Calculations on an O atom (bonded to 1 In, 2 Ga and 1 Zn; 3.01 Å from the defect) at an O vacancy holding one H (charge -1; as H on metal; the missing O was bonded to 1 In and 3 Zn; nearest metals In at 1.4 Å, Zn at 2.2 Å, Zn at 2.4 Å, Zn at 3.0 Å and In at 3.2 Å) in InGaZnO4 in the amorphous phase with LAK on r²SCAN geometries (remark: such values missed their lab check; a learned potential made the glass; metals trap two of the electrons, and in HSE06 such forms are almost never as stable as charge +1; includes a lasting rearrangement of the glass) yield a ¹⁷O quadrupolar coupling constant C_Q of -1.38 MHz.